Crystal	System	Theory	Remark	Quadrupole coupling C_Q of ⁷¹Ga [MHz]
Ga2O3 with an amorphous structure	Ga atom (bonded to 5 O; 3.31 Å from the defect) at interstitial H (charge +1; as a hydroxyl; nearest metals Ga at 2.5 Å, Ga at 2.6 Å, Ga at 2.6 Å, Ga at 3.2 Å and Ga at 3.3 Å)	HSE06 on r²SCAN geometries	such values missed their lab check; a learned potential made the glass	-8.9
InGaZnO4 in a low-density amorphous state at 5.24 g/cm³	Ga atom (bonded to 4 O; 3.92 Å from the defect) at an O vacancy (charge 0; the missing O was bonded to 1 In, 1 Ga and 1 Zn; nearest metals Zn at 1.6 Å, Ga at 1.8 Å, In at 2.5 Å, Zn at 2.6 Å and In at 3.1 Å)	HSE06 on r²SCAN geometries	such values missed their lab check; a learned potential made the glass	-11.7
amorphous In-Ga-Zn oxide (In:Ga:Zn = 1:3:2)	Ga atom (bonded to 4 O at 1.83 to 1.86 Å) (the lower in coupling of 2 such), defect-free, quenched sample 2	r²SCAN with semicore states	such values missed their lab check; a learned potential made the glass	-7.1